At the r2SCAN level, an interstitial manganese atom in tetragonal Nb<sub>4</sub>N<sub>3</sub> (niobium nitride) [I4/mmm, No. 139] shows a Mn Bader charge of -0.97 e, a Mn magnetic moment of 0 μ_B, a relaxation volume ΔV<sub>rel</sub> of 12.2 Å³ and a nearest Mn–Nb separation of 2.21 Å.
According to r2SCAN, vacancy-mediated migration of manganese in hexagonal vanadium(III) nitride [P-6m2, No. 187] (substitutional on the N site, paired with V_N) has a Bader charge of Mn in the lowest-energy configuration of -0.73 e, a magnetic moment of Mn in the lowest-energy state of 0.13 μ_B, a relaxation volume in the lowest-energy state of 8.8 Å³, a shortest Mn-N distance in the lowest-energy state of 1.99 Å and a shortest Mn-V distance in the lowest-energy state of 2.04 Å.
According to r2SCAN, a manganese-on-niobium substitution in hexagonal niobium(III) nitride [P-6m2, No. 187] has a Mn Bader charge of 0.97 e, a Mn magnetic moment of 3.38 μ_B, a relaxation volume ΔV<sub>rel</sub> of -2.3 Å³, a nearest Mn–N separation of 2.28 Å and a nearest Mn–Nb separation of 2.83 Å.